| compound | symmetry | case | method | remark | result |
|---|---|---|---|---|---|
| PbClI | P4/nmm | - | r2SCAN | - | cell parameter a 4.702 Å; c lattice constant 8.457 Å; volumetric mass density 6.565 g/cm^3; nearest-neighbor distance averaged over all atoms 3.166 Å; shortest interatomic distance d_min 2.981 Å |
| Ge3O4 (010) | Pbam, #55 | 16.7-Å-thick slab | LDA | doubtful: it includes the strain energy of another functional's geometry | E_surf 0.53 J m-2 |